{"compound": "a-Se-Te-P (30 at.% Te and 10 at.% P, balance Se)", "method": "r²SCAN with HSE06's shift", "remark": "a learned potential made the glass; this method failed a lab check: Tauc gap, between like materials", "calculated E_Tauc [eV]": 0.915}
{"compound": "a-Ti0.5Zr0.35Ta0.15O2.08", "method": "r²SCAN+rVV10", "remark": "a learned potential made the glass", "density (d) [g/cm³]": 5.298, "Young's modulus [GPa]": 128, "mean cation coordination number": 6.07, "average nearest-neighbor bond length [Å]": 2.025, "ΔE_f [eV/atom]": -3.37}
{"compound": "amorphous silicon aluminum oxynitride (Al/(Si+Al) = 0.31, N/(N+O) = 0.65)", "method": "r²SCAN with HSE06's shift", "remark": "a learned potential made the glass", "calculated E_Tauc [eV]": 4.94, "index of refraction at 633 nm": 1.889}
{"compound": "a-Si0.56B0.38Ge0.06O1.81", "method": "r2SCAN", "remark": "a learned potential made the glass", "ε(0)": 3.67}
{"compound": "a-S0.38Ge0.32Te0.3", "method": "r²SCAN with HSE06's shift", "remark": "a learned potential made the glass", "index of refraction at 1550 nm": 2.976}
{"compound": "amorphous Si58Ba26Al8Zr8 oxide", "method": "r2SCAN", "remark": "a learned potential made the glass", "ε(0)": 8.13}
{"compound": "amorphous silicon zirconium oxynitride (Zr/(Si+Zr) = 0.05, N/(N+O) = 0.25)", "method": "r²SCAN with HSE06's shift", "remark": "a learned potential made the glass", "calculated E_Tauc [eV]": 4.88, "index of refraction at 633 nm": 1.624}
{"compound": "a-Si0.54La0.2Ti0.2Sr0.06O1.84", "method": "r²SCAN with HSE06's shift", "remark": "a learned potential made the glass", "calculated E_Tauc [eV]": 4.44, "index of refraction at 633 nm": 1.791}
{"compound": "a-La0.78Sc0.14Zr0.08O1.54", "method": "r²SCAN+rVV10", "remark": "a learned potential made the glass", "density (d) [g/cm³]": 5.970, "Young's modulus [GPa]": 91.0, "mean cation coordination number": 6.37, "average nearest-neighbor bond length [Å]": 2.393, "ΔE_f [eV/atom]": -3.70}
{"compound": "a-Ti0.5Bi0.45Ge0.05O1.78", "method": "r²SCAN+rVV10", "remark": "a learned potential made the glass", "density (d) [g/cm³]": 6.525, "Young's modulus [GPa]": 77.7, "mean cation coordination number": 5.53, "average nearest-neighbor bond length [Å]": 2.105, "ΔE_f [eV/atom]": -2.43}
{"compound": "a-Y0.35Si0.3B0.27Al0.08O1.65", "method": "r²SCAN+rVV10", "remark": "a learned potential made the glass", "density (d) [g/cm³]": 3.648, "Young's modulus [GPa]": 100, "mean cation coordination number": 4.83, "average nearest-neighbor bond length [Å]": 1.949, "ΔE_f [eV/atom]": -3.22}
{"compound": "amorphous Si72Zr22Mg6 oxynitride with 36% N", "method": "r2SCAN", "remark": "a learned potential made the glass", "ε(0)": 8.98}
{"compound": "amorphous Co0.77Ta0.12B0.11 alloy", "method": "r2SCAN", "remark": "a learned potential made the glass", "density (d) [g/cm³]": 10.25, "average CN": 12.2, "average nearest-neighbor bond length [Å]": 2.499, "ΔE_f [eV/atom]": 0.0319}
{"compound": "amorphous Co0.72Ta0.11Fe0.1B0.07 alloy", "method": "r2SCAN", "remark": "a learned potential made the glass", "density (d) [g/cm³]": 10.03, "average CN": 12.4, "average nearest-neighbor bond length [Å]": 2.532, "ΔE_f [eV/atom]": 0.0511}
{"compound": "a-C-B-Si (42 at.% B and 10 at.% Si, balance C, density 2.847 g/cm³)", "method": "r²SCAN with HSE06's shift", "remark": "a learned potential made the glass; this method failed a lab check: refractive index", "index of refraction at 633 nm": 3.083}
{"compound": "a-Al0.37Y0.25Si0.24B0.14O1.62", "method": "r²SCAN with HSE06's shift", "remark": "a learned potential made the glass", "calculated E_Tauc [eV]": 6.29, "index of refraction at 633 nm": 1.691}